- calcite-type GaBO3 in R-3c: SCAN calculated band gap 4.89 eV
- AlIn3As4 in Cm: PBEsol (remark: doubtful: the gap is so narrow that the bands may be crossed or inverted) calculated band gap 0.09 eV
- Li2TaNbO6 in R3: HSE06@PBE calculated band gap 6.00 eV
- Sb in Pm-3m, at 8 GPa: LDA calculated band gap 0.00 eV; vs experiment: Sb (amorphous) at ambient pressure: band gap 0.1 eV